Simulation summary

With PBEsol, we obtain for a neutral Ni vacancy (site 2 of 4) in Ni3Fe in Cm (32-atom cell) a DOS within ~0.4 eV of EF of 1.075 states/eV per atom, a spin polarization P close to the Fermi level of -57.80 %, a net μ_spin per cell of 35.89 μ_B and a maximum atom-resolved spin moment of 2.723 μ_B.
Calculations on the Al_Zn defect in MnZnSnSe4 in #74 (1 out of 4) with PBEsol yield a DOS within ~0.4 eV of EF of 0.407 states/eV per atom, a spin polarization P close to the Fermi level of 25.44 %, a net μ_spin per cell of 16.51 μ_B and a maximum atom-resolved spin moment of 3.902 μ_B.